GGA-PBE run on MgTiO3 in C2/m, +3% biaxial strain in the (001) plane, other dimensions held finished: calculated minimum direct band gap = 2.763 eV; vs experiment: unstrained MgTiO3 (geikielite, R-3): band gap = 3.7 eV
PET-OMAD-S (machine-learned potential) run on AlMoN2 in R-3m, No. 166 finished: C44 = 249.8 GPa, VRH Poisson's ratio = 0.206, polycrystalline longitudinal sound velocity = 9.362 km s⁻¹, polycrystalline shear wave velocity = 5.697 km s⁻¹, Debye temperature from elastic constants = 901.8 K